Simulation summary

Q: What does r2SCAN on HSE06 geometries give for a titanium–silicon defect pair (TiHf–SiHf) in ferroelectric orthorhombic HfO2 (charge +1, spin 1/2, about C1 symmetry, nucleus: O with 1 Si at 1.83 Å and 2 Hf at 2.47 to 2.58 Å, with the most spin) (remark: a lower, rearranged state exists; the electron may be partly the host's own)?
A: The oxygen-17 quadrupole coupling constant (QCC) is -10.2 MHz and the Voronoi atomic spin population ρ is 0.685 electrons.